Calculated properties

compound	symmetry	system	theory	remark	mean electron effective mass [m_e]
SrBi2O4	R-3m	sheet, 1 layer	HSE06+D3	doubtful: two programs disagree under rVV10	1.86
CuBSTe	I2_12_12_1, No. 24	-	r²SCAN	doubtful: two programs disagree under PBEsol	0.39
ordered Zr0.5Ti0.5S2	P2/m, No. 10	free-standing 2D crystal, 1L	rev-vdW-DF2	-	0.45
Sc2Ag2HfZrS8	C2/m, No. 12	-	MGGAC	-	0.47
AuAlS2	Ibam	-	revTPSS	-	0.49
CsYMnBr6	P312, No. 149	-	GGA-PBEsol	doubtful	4.46
Zr4Ti3SnO16	Pmm2, No. 25	-	r²SCAN	doubtful	1.06
Sc2C3N6	R32, No. 155	-	GGA-PBEsol	doubtful	0.91